Simulation summary

clean TiN(100) versus NH2/NH-terminated amorphous Si3N4 (4.3 and 4.3 nm⁻², respectively), initial uptake of ZrCl4 after the inhibitor butanethiol (100 Pa; a full layer wherever it stays), precursor partial pressure 10 Pa
functional: transition-state theory on r2SCAN+rVV10 (no better than guessing on published processes)
remark: this method missed its lab check on sticking probabilities; first steps on ideal surfaces, not a film's selectivity; one patch of a glass that a learned potential made; the limits are for a further step that takes 1 s or no time; the slab has a lower form; this approach missed its lab check on selectivity; uptake on Si3N4 may be too high; uptake on TiN(100) is rough
lower end of the estimated range of log10 of the TiN(100) versus Si3N4 uptake-rate ratio at 150 °C: -36.0
lower end of the estimated range of log10 of the TiN(100) versus Si3N4 uptake-rate ratio at 250 °C: -29.9
lower end of the estimated range of log10 of the TiN(100) versus Si3N4 uptake-rate ratio at 350 °C: -25.7
upper bound of the log10 uptake-rate ratio of TiN(100) to Si3N4 at 150 °C: -33.3
upper bound of the log10 uptake-rate ratio of TiN(100) to Si3N4 at 250 °C: -27.8
upper bound of the log10 uptake-rate ratio of TiN(100) to Si3N4 at 350 °C: -23.9

gas-phase dissociative ionization e⁻ + GeMe3I → GeMe2I + CH3⁺ + 2 e⁻
functional: ωB97M-V//ωB97X-D3(BJ)
remark: not checked against measurements
E_th (thermochemical, 0 K): 13.07 eV

amorphous Ga-Zn oxide (Ga:Zn = 1:5), O atom (bonded to 4 Zn at 1.88 to 2.11 Å), defect-free, quenched sample 2
functional: HSE06 on r2SCAN geometries
remark: such values missed their lab check; a learned potential made the glass; the sign means little, as η is near 1
nuclear quadrupole coupling constant C_Q of ¹⁷O: 2.03 MHz

amorphous HfO2 with 6.7 OH per nm², dichlorobis(cyclopentadienyl)hafnium adsorbed on a full inhibitor layer of acetylacetone (enol) (bound by Hacac + OH* → C5H7O2* + H2O; 3.3 per nm²), 1.19 nm² cell
functional: transition-state theory on optB88-vdW//r2SCAN+rVV10
remark: not checked against measurements; one patch of a glass that a learned potential made; with estimated vibrations
k_B T² d ln k_des/dT for molecular desorption at 250 °C: 0.82 eV
base-10 logarithm of the rate constant for desorption of the intact molecule in s⁻¹ at 150 °C: 7.8
base-10 logarithm of the rate constant for desorption of the intact molecule in s⁻¹ at 250 °C: 9.7
base-10 logarithm of the rate constant for desorption of the intact molecule in s⁻¹ at 350 °C: 11.0

a-Al2O3 with an OH site density of 7.2 sites/nm², reaction O-H* + MoO2Cl2 → O-MoO2Cl* + HCl at a full inhibitor layer of acetic acid (bound by AcOH + OH* → C2H3O2* + H2O; 5.4 per nm²), less one molecule per cell,, 1.11 nm² supercell, gas pressure 10 Pa
functional: transition-state theory on ωB97M-V//r2SCAN+rVV10
remark: not checked against measurements; one patch of a glass that a learned potential made; the reference layer relaxed to a lower form; the slab has a lower form; with estimated vibrations
Arrhenius activation energy for reaction from the adsorbed state (400 °C): 1.50 eV
log10(k/s⁻¹) from the adsorbed state at 400 °C: 2.0
lg(k_rev/s⁻¹), T = 400 °C: 8.4
E_A (Arrhenius) for volatile product desorption at 400 °C: 0.44 eV
log10 of the desorption rate constant of the gaseous product in s⁻¹ at 400 °C: 12.3
log10 of the reaction probability at 400 °C: -7.0

4H-SiC (P63mc) with B on 2.08% of the C sites (1.0×10²¹ cm⁻³), periodic array of neutral dopants, site beside 4 Si (quasi-cubic), at the undoped r2SCAN lattice, site symmetry 3m, no spin-orbit coupling
functional: LAK on r2SCAN geometries
remark: not checked against measurements; another form is close in energy, and other methods may prefer it
unfolded spectral weight at the Fermi level: 59 %
proportion of the band's wavefunction weight on B sites at E = E_F: 14 %
host band weight on the substitution site before doping (at the Fermi surface): 1.5 %

Ni lattice-matched in-plane to an Re(0001) substrate
functional: r2SCAN+rVV10
remark: this method missed its lab check on wetting
film growth energy per atom for ML 1 with unstrained bulk metal as the reference (negative sign = wetting): -0.06 eV
incremental formation energy per atom of layer 2 vs. unstrained bulk metal: 0.28 eV
incremental formation energy per atom of layer 3 vs. unstrained bulk metal: 0.27 eV
excess surface energy of the monolayer-covered substrate over the bare substrate, bulk-metal reference: -0.14 J m⁻²
binding energy per atom of the first monolayer relative to free atoms (positive = bound): 4.91 eV
energy per atom to bury the first monolayer beneath the top substrate layer: 0.67 eV

AlMe2(OiPr) adsorbed on bare NiSi(010), in the setting Pnma, whose b is the shortest axis, intact molecule, surface coverage 0.44 nm^-2
functional: r2SCAN+rVV10
remark: not checked against measurements; the thin slab distorts; counts from the monomer, though the vapour can be largely dimers; the surface is metastable, as it has a lower form; at best metastable, as a reacted form is lower in r2SCAN+rVV10
adsorbate binding energy E_b (more negative = stronger binding): -2.73 eV

cuprite (Cu2O), substitutional Zn impurity at the Cu site, lowest-energy structure taken separately for each charge
functional: DD-r2SCAN
remark: not checked against measurements
acceptor ionization energy (0/−): 1.79 eV
pressure derivative of the (0/-1) level position above the valence-band maximum: 2 meV/GPa
d[E_C − ε(0/-1)]/dP: 18 meV/GPa

gas-phase ion-pair formation e⁻ + SiH3(OEt) → SiH2(OEt)⁺ + H⁻ + e⁻
functional: B2GP-PLYP-D3(BJ)//ωB97X-D3(BJ)
remark: not checked against measurements
E_th (thermochemical, 0 K): 10.15 eV

CuAu-I ordered In0.5Ga0.5As (P-4m2, no. 115), substitutional Zn impurity at the Ga site, In and Ga in alternate (001) planes (the real alloy is mostly random), charge -1, atom: Ga with 4 As at 2.44 to 2.49 Å, 4.2 Å from the defect
functional: r2SCAN ΔSCF
remark: such values missed their lab check, which had only other elements; one k-point can split like atoms by about 0.3 eV
change in gallium 2p binding energy from its perfect-crystal value: -0.26 eV
initial-state Ga 2p binding-energy shift with respect to the pristine crystal: -0.26 eV
final-state term of the Ga 2p CLS (referenced to the defect-free bulk): 0.00 eV

gas-phase RuFCl2 fragmenting into RuCl2 and atomic fluorine
functional: B2GP-PLYP-D3(BJ)//ωB97X-D3(BJ)
remark: not checked against measurements; an electronic state is unsure
bond dissociation energy at 0 K: 3.24 eV